Calculated properties

Crystal & Symmetry & System & Functional & Computed E_gap [eV] \\
\hline
ordered Y3Sc0.5In0.5N4 & No. 10 & -0.8% uniaxial strain along [100] & evGW0@r2SCAN & 1.09 \\
Ca-Ag-Al compound Ca2Ag5Al2 & No. 123 & - & r²SCAN & 0.00 \\